| crystal | system | theory | remark | shortest bond length Ta-Ta [Å] | longest bond length Ta-Ta [Å] | bond length Ta-S (to the adsorbate) [Å] |
|---|---|---|---|---|---|---|
| bare Ta(110) surface | surface Ta atom (bonded to 10 Ta, and to S of the adsorbate; 0.1 Å above the adsorbate-free surface's top heavy atom; one of 2 alike) beside intact adsorbed EtSH, coverage 0.81 per nm² | r2SCAN+rVV10 | at best metastable, as a reacted form is lower | 2.80 | 3.34 | 2.50 |